First-principles data

Compound & System & Method & Remark & Core-level Zr 3d5/2 binding energy (from the vacuum level of the adsorbate-free surface, calibrated to one measured line) [eV] \\
\hline
hydroxyl-covered m-ZrO2(-111) with terminal OH at 2.3/nm², bridging OH at 2.3/nm² and H2O at 2.3/nm² & surface Zr atom (bonded to 6 O and H; 2.0 Å below the adsorbate-free surface's top heavy atom) beside the adsorbed product of the step O-H* + SiH3(NiPr2) → O-SiH3* + HNiPr2, coverage 0.75 per nm² & r2SCAN ΔSCF on r2SCAN+rVV10 geometries & its lab check passed, but had no case like this; its calibration, in a metal, may not carry over; the product may have lower forms; less sure for a transition metal in a compound & 186.42 \\